DFT results

According to r²SCAN+rVV10, the removal of one surface atom as AlF3(g) on fluorine-modified α-Al2O3(0001) (5.1 O/nm² of the bare surface replaced, each by 2 F) (1.37 nm^2 surface supercell) (remark: not checked against measurements; an upper bound) has a minimum removal energy over the sites sampled, any ligands coming from the surface of 4.21 eV.
At the RPBE//r²SCAN+rVV10 level, the removal of one surface atom as Ru(g) on initially clean Ru(0001) after adsorption of 1.3 Cl atoms per nm² (0.76 nm^2 surface supercell) (remark: not checked against measurements; an upper bound) shows a minimum removal energy over the sites sampled, any ligands coming from the surface of 7.31 eV.
According to r²SCAN+rVV10, the removal of one surface atom as Ge(g) on O/Ge(100), coverage 0.8 O nm⁻², adsorbed on the clean p(2×2) buckled-dimer reconstruction (1.28 nm^2 surface supercell) (remark: not checked against measurements; a rebuilt layer, which a real surface needn't reach; an upper bound) has a minimum removal energy over the sites sampled, any ligands coming from the surface of 4.31 eV.
According to RPBE//r²SCAN+rVV10, the removal of one surface atom as AlH3(g) on H-adsorbed RuAl(110) (θ = 16.0 H/nm², initially adsorbate-free surface) (1.00 nm^2 surface supercell) (remark: not checked against measurements; an upper bound; r2SCAN+rVV10's magnetism here may be an artefact) has a minimum removal energy over the sites sampled, any ligands coming from the surface of 5.47 eV.
At the RPBE//r²SCAN+rVV10 level, the removal of one surface atom as H2O(g) on rearranged amorphous SiO2 with free OH groups after adsorption of 2.8 HCl/nm² (1.45 nm^2 surface supercell) (remark: not checked against measurements; a rebuilt layer, which a real surface needn't reach; an upper bound; one patch of a glass that a learned potential made) shows a minimum removal energy over the sites sampled, any ligands coming from the surface of 0.32 eV.
At the rev-vdW-DF2//r²SCAN+rVV10 level, the removal of one surface atom as Cu(g) on initially clean Cu(110) after adsorption of 1.4 Cl atoms per nm² (0.72 nm^2 surface supercell) (remark: not checked against measurements; an upper bound) shows a minimum removal energy over the sites sampled, any ligands coming from the surface of 3.93 eV.
At the RPBE//r²SCAN+rVV10 level, the removal of one surface atom as ZnCl2(g) on OH-terminated a-InGaZnO4 with 5.2 HCl/nm² adsorbed (rearranged structure) (1.16 nm^2 surface supercell) (remark: not checked against measurements; a rebuilt layer, which a real surface needn't reach; an upper bound; one patch of a glass that a learned potential made) shows a minimum removal energy over the sites sampled, any ligands coming from the surface of 1.13 eV.
At the rev-vdW-DF2//r²SCAN+rVV10 level, the removal of one surface atom as AlCl3(g) on initially bare AlN(10-10), after replacing 4.3 N per nm² by 3 Cl each (0.93 nm² cell) (remark: not checked against measurements; a rebuilt layer, which a real surface needn't reach; an upper bound) shows a minimum removal energy over the sites sampled, any ligands coming from the surface of 1.48 eV.
At the rev-vdW-DF2//r²SCAN+rVV10 level, the removal of one surface atom as GaF3(g) on GaN(0001), with NH2 on three in four of the top Ga atoms and NH3 on the rest, after replacing 5.7 NH2 per nm² by F (1.05 nm² cell) (remark: not checked against measurements; an upper bound; the polar slab has an unscreened field) shows a minimum removal energy over the sites sampled, any ligands coming from the surface of 7.55 eV.
According to r²SCAN+rVV10, the removal of one surface atom as SiBr(g) on Si(100)(2×1)-H (one H atop each dimer atom) with 3.4 Br per nm² substituted for H (1.18 nm^2 surface supercell) (remark: not checked against measurements; an upper bound) has a minimum removal energy over the sites sampled, any ligands coming from the surface of 6.36 eV.
According to rev-vdW-DF2//r²SCAN+rVV10, the removal of one surface atom as Al(g) on initially clean Al(100) after adsorption of 3.1 O atoms per nm² (1.27 nm^2 surface supercell) (remark: not checked against measurements; a rebuilt layer, which a real surface needn't reach; an upper bound) has a minimum removal energy over the sites sampled, any ligands coming from the surface of 3.86 eV.
At the r²SCAN+rVV10 level, the removal of one surface atom as SiCl4(g) on HCl/β-Si3N4(10-10) (6.8 molecules nm⁻² adsorbed on the clean surface) (1.32 nm^2 surface supercell) (remark: not checked against measurements; a rebuilt layer, which a real surface needn't reach; an upper bound) shows a minimum removal energy over the sites sampled, any ligands coming from the surface of 3.29 eV.